When Li substituting for Au in Y3Au2Al7 (R-3m) (25% Li) is calculated with MS-B86bl (remark: doubtful: the cell isn't fully relaxed), the density of states within about 0.4 eV of the Fermi energy is 0.366 states/eV per atom.

When a Ru substitutional on Rh (Ru_Rh) in RhPd2 (I4/mmm) (1-in-9 replacement) is calculated with DFT (r2SCAN), the density of states within about 0.4 eV of the Fermi energy is 1.031 states/eV per atom, the near-EF spin polarization is -21.34 % and the largest on-site spin moment is 2.065 Bohr magnetons.